{"formula": "HfCl2Br2", "sg": "P2/c", "xc": "PET-OMat-S+D3(BJ) (machine-learned potential)", "formation energy per atom [eV per atom]": -1.93}
{"formula": "Ba3AlO", "sg": "Pm-3m", "xc": "PBEsol", "minimum optical phonon frequency ω_min at the Γ point (imaginary modes negative) [1/cm]": 30.41}
{"formula": "LaAuS2", "sg": "P2_1/m", "xc": "HSEsol", "calculated smallest valence-to-conduction band gap at the same k-point [eV]": 2.205}
{"formula": "Au3Zn", "sg": "Cmmm", "xc": "HSE03", "mean density of states in a window of roughly ±0.2 eV centred on EF [states/eV per atom]": 0.265, "average band velocity magnitude at EF [10⁵ m/s]": 10.51}
{"formula": "rock-salt ZnO", "sg": "Fm-3m", "case": "-0.5% uniaxial strain along [001]", "xc": "LDA", "minimum optical phonon frequency ω_min at the Γ point (imaginary modes negative) [1/cm]": 237.1}
{"formula": "half-Heusler HfIrSb", "xc": "HSE06", "calculated smallest valence-to-conduction band gap at the same k-point [eV]": 1.722}
{"formula": "RbBa2TaO5", "sg": "Immm", "case": "biaxially strained by -1.6% in the (010) plane", "xc": "r2SCAN+D3(BJ)", "εs": 21.4}
{"formula": "LaPt4Ag", "sg": "F-43m", "xc": "optB88-vdW", "mean density of states in a window of roughly ±0.2 eV centred on EF [states/eV per atom]": 0.767}
{"formula": "K2HgBrCl3", "sg": "Cm", "xc": "PBEsol", "me* [m_0]": 0.42}
{"formula": "LiO2Cl", "sg": "C2/c", "xc": "GAM", "average high-frequency dielectric constant": 3.097, "n_avg (long-wavelength limit, mean over directions)": 1.760}
{"formula": "AlPd2Cu", "sg": "Fm-3m", "xc": "HSE06", "minimum optical phonon frequency ω_min at the Γ point (imaginary modes negative) [1/cm]": 145.2}
{"formula": "ordered Mg0.75Zn0.25O", "sg": "C2/m", "xc": "optB88-vdW", "formation energy per atom [eV per atom]": -2.71}
{"formula": "CaZn4Te5", "sg": "I-4m2", "xc": "LDA", "me* [m_0]": 0.11}
{"formula": "Ta2NiAl3", "sg": "P6_3/mmc", "xc": "LDA", "mean atomic volume [Å^3/atom]": 14.2}
{"formula": "Hg3Mg3ZnSe7", "sg": "R3", "xc": "r2SCAN", "calculated electronic band gap [eV]": 1.19}
{"formula": "NbIrAl2", "sg": "P4/mmm", "xc": "r2SCAN", "mean density of states in a window of roughly ±0.2 eV centred on EF [states/eV per atom]": 0.260, "average band velocity magnitude at EF [10⁵ m/s]": 6.741, "G_VRH [GPa]": 103.2, "VRH Young's modulus [GPa]": 262.1, "elastic modulus C11 [GPa]": 362.3, "elastic modulus C12 [GPa]": 96.76}
{"formula": "AuAsTe4", "sg": "C2/m", "case": "-1.5% uniaxial strain along [100]", "xc": "MACE-MPA-0 (machine-learned potential)", "minimum optical phonon frequency ω_min at the Γ point (imaginary modes negative) [1/cm]": -36.08}
{"formula": "RbAg2H3", "sg": "Immm", "xc": "r2SCAN", "directional harmonic mean hole mass ⟨1/mh*⟩⁻¹ [m_0]": 0.491}
{"formula": "GaAl3N3As", "sg": "Cm", "case": "pressurized to 2 GPa", "xc": "MVS", "mean density of states in a window of roughly ±0.2 eV centred on EF [states/eV per atom]": 0.051}
{"formula": "PoSe2", "sg": "C2/m", "xc": "LDA", "mean atomic volume [Å^3/atom]": 27.8}
{"formula": "CaGeAs2", "sg": "I-42d", "xc": "PET-OMat-S+D3(BJ) (machine-learned potential)", "formation energy per atom [eV per atom]": -0.47}
{"formula": "Te2Se", "sg": "R3m", "case": "+2.4% biaxial (0001) strain at constant perpendicular cell length", "xc": "r2SCAN+rVV10", "ΔE vs. the undeformed cell [meV per atom]": 9.245, "avg. in-plane stress (+ = tension) [GPa]": 1.954}
{"formula": "Ca2BiInS5", "sg": "Cmc21", "xc": "CAM-B3LYP", "calculated smallest valence-to-conduction band gap at the same k-point [eV]": 5.768}
{"formula": "CuF3", "sg": "P6_322", "case": "biaxially strained by -2% in the (10-10) plane", "xc": "MS2", "calculated electronic band gap [eV]": 0.00}